Crystal & Space group & Case & Functional & Remark & Result \\
\hline
AsZr2 & #139 & -2% axial strain in the [001] direction & DFT (r2SCAN) & - & unit cell dimension a 3.964 Å; unit cell dimension c 14.92 Å; calculated density 7.294 g cm⁻³; mean nearest-neighbor separation 2.759 Å; shortest Zr–neighbor distance in the first coordination shell 2.737 Å; longest Zr–neighbour distance in the first coordination sphere 2.864 Å \\
Mg3PbSeTe3 & #156 & - & DFT (r2SCAN) & without LO-TO splitting & highest phonon wavenumber at q = 0 (without LO–TO splitting) 290 cm^-1 \\
BiIn4NP2 & #156 & - & hybrid DFT (HSE06) & - & B_0 63 GPa \\
AuAlS2 & Pccm & - & rev-vdW-DF2 & - & theoretical band gap 1.35 eV \\